Computed values

[PBEsol] AlAu2Ti2Tl in P-4m2: computed VBM–CBM gap = 0.48 eV
[r2SCAN+D3(BJ)] Mo4P6TaW in P1, neutral Mo vacancy (V(Mo)) (site 4 of 4), 36-site supercell: DOS near EF (about ±0.4 eV) = 0.378 states/eV per atom
[optB88-vdW] Ba2Pd4ScSn3 in P-4m2, neutral Sn vacancy (V(Sn)) (4-fold site), 30-atom host supercell, chemical potentials taken from the elemental phases (remark: doubtful: it includes the strain energy of another functional's geometry): E_f = 2.59 eV
[HSE06] Ta3Cu2Al3 in P3m1, (11-20) surface, 10.9 Å film: computed VBM–CBM gap = 0.00 eV
[r2SCAN+D3(BJ)] Hf5S2Se6Te2 in P3m1, neutral Te vacancy (site 2 of 2), 45-atom cell: DOS near EF (about ±0.4 eV) = 0.275 states/eV per atom
[PBEsol] Mo15Ta in Pm-3m, W-on-Mo substitution (W(Mo)) (site 2 of 4), 1-in-30 replacement: substitution energy = -0.01 eV
[LDA+SOC] Al5Co4Pd(101) surface in P4/mmm, film 5.5 angstroms in thickness: DOS near EF (about ±0.2 eV) = 0.985 states/eV per atom, max. atomic spin moment ms = 1.312 Bohr magnetons, magnitude of the largest atomic orbital magnetic moment = 0.112 Bohr magnetons
[HSE03] Ir7Rh3 in C2/m: DOS near EF (about ±0.2 eV) = 0.843 states/eV per atom
[HSE06] In5PtY3 in P-62m: computed VBM–CBM gap = 0.00 eV
[PBEsol] BBaF5(100) surface in Pmn21, film 5.0 angstroms in thickness: ionisation energy = 9.05 eV
[r2SCAN+SOC] Y8Ge3TeSe4 in R-3m: DOS near EF (about ±0.4 eV) = 0.243 states/eV per atom
[PBEsol+SOC] ordered Mg0.5Cd0.5Se0.25Te0.75 in C2, As-on-Te substitution (As(Te)) (site 2 of 3), 1-in-12 replacement (remark: doubtful: the moment doesn't fit the electron count, so bands are partly filled on this k-mesh): total magnetization of the cell = 0.601 Bohr magnetons, max. atomic spin moment ms = 0.135 Bohr magnetons, magnitude of the largest atomic orbital magnetic moment = 0.010 Bohr magnetons
[HSE06] Ga3SiCN3 in Pm, neutral Si interstitial, 32-atom cell: computed largest gap near EF = 1.431 eV, computed energy gap between occupied and unoccupied states = 1.431 eV
[rSCAN] AgS2Y in P-421m: V/N = 21.8 A^3/atom
[r2SCAN] OSc3 in P6322: V/N = 17.9 A^3/atom
[HISS] Mo3Nb4W2(11-20) surface in P-3m1, film 9.0 angstroms in thickness: computed VBM–CBM gap = 0.00 eV
[r2SCAN] Br2Cl4Rb2Ti(100) surface in I4/mmm, film 3.6 angstroms in thickness: ionisation energy = 6.93 eV
[r2SCAN] Sc4Cu2ZnAl in R-3m, (11-20) surface, 11.6 Å film: E_vac − EF = 3.85 eV
[MVS] Al4CuMo in I4/mmm: DOS near EF (about ±0.4 eV) = 0.150 states/eV per atom
[r2SCAN] CGe4Si4Sn in I-4m2, P-on-C substitution (P(C)), 1-in-5 replacement: DOS near EF (about ±0.4 eV) = 0.143 states/eV per atom
[HSE06] α-lithium iridate(010) surface in C2/m, film 4.2 angstroms in thickness (remark: doubtful: this k-mesh is coarse for a metal): E_vac − EF = 4.64 eV
[r2SCAN] magnesium bismuthide(0001) surface in R-3c, film 17.2 angstroms in thickness: ionisation energy = 5.33 eV
[PBEsol+DMFT] Cr5Ir in P4/mmm: largest screened d-shell local moment in the paramagnetic phase = 0.412 Bohr magnetons, maximum equal-time d-shell moment = 2.025 Bohr magnetons
[r2SCAN] Ag6ZnSn2 in Immm, (110) surface, 11.4 Å film: specific surface energy = 0.49 J/m2